[r2SCAN] Cd-doped wurtzite ZnO with Cd on 8.33% of cation sites, (0001) film, εxx = εyy = +2%, single SQS cell (Zn44Cd4O48), single ferroelectric domain (remark: not checked against measurements): C11 = 196 GPa, C12 = 116 GPa, C13 = 104 GPa, C33 = 169 GPa, C44 = 40 GPa